r2SCAN predicts that Os migration by the interstitial mechanism in Ti3SiC2 (space group P63/mmc) has a Bader charge of Os in the lowest-energy configuration of -2.05 e, a μ(Os) in the lowest-energy state of 0 Bohr magnetons, a relaxation volume in the lowest-energy state of 13.4 Å3, a d_min(Os-Si) in the lowest-energy configuration of 2.30 Å and a d_min(Os-Ti) in the lowest-energy configuration of 2.55 Å.